Q: What does r2SCAN give for GaSb (F-43m, no. 216) ((110)[001] shear loading, all other σij = 0)?
A: The distance between the Ga-Sb neighbours that the load stretches most (at 0% shear strain) is 2.657 Å, the distance between the Ga-Sb neighbours that the load stretches most (at 1.4% shear strain) is 2.665 Å, the distance between the Ga-Sb neighbours that the load stretches most (at 3.5% shear strain) is 2.678 Å, the distance between the Ga-Sb neighbours that the load stretches most (at 7% shear strain) is 2.702 Å, the distance between the Ga-Sb neighbours that the load stretches most (at 10.5% shear strain) is 2.729 Å and the distance between the Ga-Sb neighbours that the load stretches most (at 14% shear strain) is 2.756 Å.